First-principles data

| Crystal | System | Functional | Remark | Quadrupole coupling C_Q of ²H [MHz] | Field-gradient asymmetry η |
|---|---|---|---|---|---|
| amorphous oxide with a metal composition of In:Ga:Zn = 3:1:1 | H atom (of a hydroxyl; nearest O at 0.975 and 1.97 Å; its O has Ga at 1.88 Å (which has 4 O), Ga at 2.02 Å (5 O)) at interstitial H (charge -1; as a hydroxyl; nearest metals Ga at 2.4 Å, Ga at 2.4 Å, In at 3.0 Å, In at 3.0 Å and Zn at 3.3 Å) | LAK on r2SCAN geometries | such values missed their lab check, which had only other elements; a learned potential made the glass; metals trap two of the electrons, and in HSE06 such forms are almost never as stable as charge +1; includes a lasting rearrangement of the glass | 0.259 | 0.11 |
| amorphous Ga-Zn mixed oxide with a molar Ga-to-Zn ratio of 1:2 | H atom (neighbours Zn at 1.66 Å (which has 3 O), Zn at 1.78 Å (4 O); nearest O at 2.53 and 2.67 Å) at an O vacancy holding one H (charge +1; as H on metal; the missing O was bonded to 4 Zn; nearest metals Zn at 1.7 Å, Zn at 2.0 Å, Zn at 2.2 Å, Zn at 2.7 Å and Zn at 3.2 Å) | LAK on r2SCAN geometries | such values missed their lab check, which had only other elements; a learned potential made the glass | 0.054 | 0.36 |
| amorphous oxide with a metal composition of In:Ga:Zn = 1:3:6 | H atom (neighbours In at 1.78 Å (which has 4 O); nearest O at 2.46 and 2.57 Å) at an O vacancy holding one H (charge -1; as H on metal; the missing O was bonded to 1 In, 1 Ga and 2 Zn; nearest metals Zn at 1.5 Å, Ga at 1.7 Å, Zn at 2.0 Å, In at 2.6 Å and Ga at 3.5 Å) | DFT (r2SCAN) | such values missed their lab check, which had only other elements; a learned potential made the glass; metals trap two of the electrons, and in HSE06 such forms are almost never as stable as charge +1 | 0.053 | 0.20 |
| amorphous Ga-Zn mixed oxide with a molar Ga-to-Zn ratio of 2:1 | H atom (neighbours Ga at 1.55 Å (which has 3 O); nearest O at 2.68 and 2.72 Å) at interstitial H (charge -1; as H on metal; nearest metals Ga at 1.6 Å, Ga at 3.3 Å, Ga at 3.4 Å, Ga at 3.5 Å and Ga at 3.5 Å) | HSE06 on r2SCAN geometries | such values missed their lab check, which had only other elements; a learned potential made the glass; usually not the lowest form at this charge | 0.076 | 0.01 |
| amorphous In-Zn mixed oxide with a molar In-to-Zn ratio of 1:5 | H atom (of a hydroxyl; nearest O at 1.022 and 1.55 Å; its O has Zn at 1.93 Å (which has 4 O), Zn at 1.93 Å (4 O)) at interstitial H (charge -1; as a hydroxyl; nearest metals Zn at 2.4 Å, Zn at 2.6 Å, Zn at 2.7 Å, Zn at 2.9 Å and Zn at 3.0 Å) | DFT (r2SCAN) | such values missed their lab check, which had only other elements; a learned potential made the glass; it may ionize in a larger cell; metals trap two of the electrons, and in HSE06 such forms are almost never as stable as charge +1 | 0.148 | 0.05 |
| amorphous In-Ga mixed oxide with a molar In-to-Ga ratio of 1:1 | H atom (of a hydroxyl; nearest O at 1.002 and 1.54 Å; its O has Ga at 1.94 Å (which has 6 O), In at 2.09 Å (4 O)) at interstitial H (charge -1; as a hydroxyl; nearest metals Ga at 2.3 Å, In at 2.6 Å, In at 2.7 Å, Ga at 2.7 Å and Ga at 2.7 Å) | DFT (r2SCAN) | such values missed their lab check, which had only other elements; a learned potential made the glass; metals trap two of the electrons, and in HSE06 such forms are almost never as stable as charge +1; includes a lasting rearrangement of the glass | 0.182 | 0.16 |
| amorphous In-Zn mixed oxide with a molar In-to-Zn ratio of 1:2 | H atom (neighbours Zn at 1.64 Å (which has 3 O), In at 1.89 Å (4 O), In at 2.45 Å (4 O); nearest O at 2.66 and 2.93 Å) at an O vacancy holding one H (charge +1; as H on metal; the missing O was bonded to 2 In and 1 Zn; nearest metals Zn at 1.8 Å, In at 2.0 Å, In at 2.3 Å, In at 3.2 Å and Zn at 3.5 Å) | LAK on r2SCAN geometries | such values missed their lab check, which had only other elements; a learned potential made the glass | 0.053 | 0.79 |
| amorphous In-Ga mixed oxide with a molar In-to-Ga ratio of 1:2 | H atom (neighbours Ga at 1.61 Å (which has 3 O); nearest O at 2.71 and 2.76 Å) at an O vacancy holding one H (charge -1; as H on metal; the missing O was bonded to 3 Ga; nearest metals Ga at 1.9 Å, Ga at 2.1 Å, Ga at 2.4 Å, Ga at 2.7 Å and Ga at 3.4 Å) | HSE06 on r2SCAN geometries | such values missed their lab check, which had only other elements; a learned potential made the glass; it may ionize in a larger cell; metals trap two of the electrons, and in HSE06 such forms are almost never as stable as charge +1 | 0.065 | 0.14 |